First-principles data

| compound | case | functional | remark | segregation energy relative to the most stable site in bulk Ir (negative = favourable) [eV] |
|---|---|---|---|---|
| Si diffusion along the Σ5 (001) twist grain boundary in fcc Ir | - | RPBE | the same calculation in r2SCAN missed its lab check | -0.73 |
| sulfur diffusion along the CSL heterointerface of Ir(111) and O-terminated low-quartz SiO2(0001) | 13:4 surface unit cells, twist angle 13.9°, in-plane strain in SiO2 of -0.4% and -0.4% | r2SCAN meta-GGA | this method missed its lab check; an idealized interface | -3.03 |
| C diffusion along the coincidence interface of Ir(111) with N-terminated WC-type TaN(0001) | 16:13 surface unit cells, twist angle 13.9°, in-plane strain in TaN of 2.7% and 2.7% | RPBE | the same calculation in r2SCAN missed its lab check; an idealized interface | -1.77 |
| interfacial diffusion of S along the N-terminated Ir(111)–TiN(111) coincidence boundary | 16:13 surface unit cells, twist angle 13.9°, in-plane strain in TiN of 0.8% and 0.8% | GGA-PBEsol | the same calculation in r2SCAN missed its lab check; an idealized interface | -2.60 |
| Th diffusion along the coherent interface of Ir(111) with Ru(0001) | near-coincidence match 1:1, rotated through 0°, Ru layer strained in plane by 0.5% and 0.5% | GGA-PBEsol | the same calculation in r2SCAN missed its lab check; an idealized interface | -0.03 |